{"formula": "Mn substituting for Si at the Σ5 (210)[001] symmetric tilt grain boundary in fluorite NiSi2", "case": "substituting for Si 1.9 Å from the boundary plane, one solute atom per 1.30 nm²", "xc": "DFT (r2SCAN)", "remark": "not checked against measurements", "ΔE_seg from a substitutional site in bulk NiSi2 (negative = attractive) [eV]": 0.03}